DFT results

Formula & Symmetry & Case & Method & Remark & Result & expt. \\
\hline
HO$_2$⁻-induced In–O scission in In(OH)$_2$(H$_2$O)-OIn(OH)$_2$(H$_2$O) (a cluster mimicking In$_2$O$_3$) in aqueous medium via a pathway that preserves the reagent's O–O bond & - & 3 further explicit waters, etchant at 1 mol/L, a path on which the metal first binds the new group & ωB97M-V/C-PCM//B3LYP-D4 & this method missed its lab check; the metal has fewer neighbors than in many solids, so may react far more easily than its film; the metal may hold too few waters; ωB97M-V's barriers on metals are below measured ones; forms with a further bridge, which can be much lower, were left out & ΔG‡(25 °C, largest rise from reactants or any earlier minimum) 46.1 kJ mol⁻¹; lg(k/s⁻¹) per bond from Eyring theory at 25 °C and c(etchant) = 1 mol/L 4.7 & - \\
180° ferroelectric domain wall lying in the (21$\bar{3}$0) plane of wurtzite Al$_{0.870}$Sc$_{0.130}$N & - & an IDB* with a kink every 2½ cells, whose step moves those kinks, one random arrangement of 216 sites & r²SCAN on r²SCAN+rVV10 geometries & not checked against measurements & domain-wall energy 240 mJ/m² & - \\
Co & Fm-3m & neutral Co vacancy, ferromagnetic & RPBE & not checked against measurements & ΔE$_f$ 1.7 eV & Co (fcc, Fm-3m): vacancy formation energy = 1.25 eV (polycrystal, 833 to 1333 K, inferred from quenched-in internal friction, attribution to single vacancies uncertain, quenching) \\
wurtzite Al0.67Sc0.33N with Y on 16.7% of the cation sites & - & (0001) film at -2% biaxial strain, one quasi-random Al24Sc16Y8N48 cell & r²SCAN & not checked against measurements & lattice parameter a 3.336 Å; c 5.180 Å & - \\
a-InGaZnO$_4$ (cooling rate 3 K/ps) & - & O atom (bonded to 1 In and 3 Zn; 3.27 Å from the defect) at an O vacancy holding one H (charge -1; as H on metal; the missing O was bonded to 1 In, 1 Ga and 1 Zn; nearest metals In at 1.7 Å, Ga at 1.8 Å, Zn at 2.1 Å, Zn at 2.8 Å and Ga at 3.1 Å) & r²SCAN & such values missed their lab check; a learned potential made the glass; metals trap two of the electrons, and in HSE06 such forms are almost never as stable as charge +1 & C_Q(¹⁷O) 2.85 MHz; electric-field-gradient (EFG) asymmetry η 0.12 & - \\
rutile TiO$_2$–SiO$_2$ with (101) superlattice ordering & - & 1 and 3 cation planes in turn, stress-free, space group P21, the ideal rutile cell's axes & LDA & not checked against measurements & lattice parameter a 4.231 Å; b-axis lattice constant 4.250 Å; lattice constant c 2.762 Å; V$_{cell}$/Z 24.83 Å³; largest deviation of α, β or γ from 90° 0.6 deg & - \\
MgCl2(10-14) & - & reaction Mg* + 2 Cl* + HI(g) → Mg vacancy + MgClI(g) + HCl(g) at a top Mg atom (originally bonded to 5 Cl), 1.56 nm² cell & RPBE//r²SCAN+rVV10 & r2SCAN+rVV10 missed its lab check on which materials etch & ΔE$_{overall}$ per atom removed 1.91 eV & - \\
gaseous RuBr2 & - & name: ruthenium dibromide & ωB97X-D3(BJ) & - & Ru Hirshfeld charge 0.49 e; Hirshfeld charge on each Br atom -0.24 e; Hirshfeld atomic spin population of ruthenium 3.44; Hirshfeld spin on each Br 0.28 & - \\
gas-phase reaction InH2(NHMe) → InH2 + NHMe & - & - & PBE0-D3(BJ) & - & In-N internuclear distance to the outgoing ligand in the undissociated reactant 2.012 Å; total WMBO to the leaving ligand 1.03; relaxed bond stiffness (inverse compliance) of the bond being cleaved 302 N/m; atoms-in-molecules (AIM) charge on the leaving ligand in the reactant -0.53 e; electronic dissociation energy to unrelaxed fragments 301 kJ mol⁻¹ & - \\
sphalerite-structure GaN:Y (4.17 at.% of cations) & - & stress-free, one quasi-random Ga46Y2N48 cell & r²SCAN+rVV10 & not checked against measurements & energy difference from the wurtzite phase, E − E$_{wurtzite}$ 20.3 meV per formula unit & - \\
monoclinic HfO$_2$($\bar{1}$11) ALD starting surface with 2.3 terminal hydroxyls and 2.3 bridging hydroxyls (OH) per nm² & - & reaction O-H* + SiMe2(NMe2)2 → O-SiMe2(NMe2)* + HNMe2 (first ligand exchange), 1.31 nm² cell & RPBE//r²SCAN+rVV10 & r2SCAN+rVV10 missed its lab check on barriers; a higher saddle may lie on the way; a lower path may exist; other bonds change too; the barrier may be largely the molecule's release from another site & barrier for the back reaction of the adsorbed products 1.42 eV & - \\
the reaction Zr(N(CH3)2)4* + H* → Zr(N(CH3)2)3* + HN(CH3)2* on Si-terminated ZrSi2(021) (axes c < a < b) & - & - & rev-vdW-DF2 & this method missed its lab check; the saddle is only one stage's, and another may be higher; a much lower path may exist; DFT didn't follow the whole path & activation barrier from reactants adsorbed at infinite separation 1.44 eV & - \\
amorphous In-Ga-O with In:Ga = 1:1 & - & O atom (bonded to 3 Ga at 1.80 to 1.99 Å), defect-free, quenched sample 1 & r²SCAN with semicore states & such values missed their lab check; a learned potential made the glass & C_Q(¹⁷O) 5.19 MHz & - \\
gas-phase dissociative ionization e⁻ + Ti(OEt) → Ti⁺ + OEt + 2 e⁻ & - & - & CCSD(T)//ωB97X-D3(BJ) & not checked against measurements; a ground state's spin is unsure; a structure keeps a stray imaginary mode & minimum energy thermochemically required for the reaction at 0 K 10.98 eV & - \\
adsorbate-free Ru(0001) & - & band of the antisymmetric N-H stretch of NH2 bonded to two Ru (one mode per cell) at the reacting site after the step NH3 → NH2* + H* (NH3 dissociates at a bond to H), 1.0 nm² cell & rev-vdW-DF2 & not checked against measurements; the product may have lower forms & out-of-plane IR intensity per cell 0.2 km/mol & - \\
an isolated pair of neutral Si and Os atoms & - & lowest electronic state found, head-on collision, by centre-of-mass energy & scalar-relativistic r²SCAN & not checked against measurements & closest-approach distance at 300 eV 0.800 Å; closest-approach distance at 1000 eV 0.567 Å; closest-approach distance at 3000 eV 0.3977 Å & - \\